Calculated properties

We ran PBEsol ΔSCF on r²SCAN+rVV10 geometries on a surface Ru atom (bonded to 9 Ru, and to N and Ti of the adsorbate; 0.1 Å above the adsorbate-free surface's top heavy atom; one of 2 alike) beside the adsorbed product of the step Ti(NMe2)3* → Ti(NMe2)2* + NMe2* (earlier: Ti(NMe2)4 dissociates at its bond to NMe2) on pristine Ru(0001) (coverage 0.99 × 10¹⁴ cm⁻²) (remark: its lab check passed, but had no case like this; the product may have lower forms) and found that its Ru 3d5/2 BE (vs. EF, one-point calibration to experiment) is 279.83 eV and its Ru 3d5/2 CLS relative to the substrate component is -0.17 eV.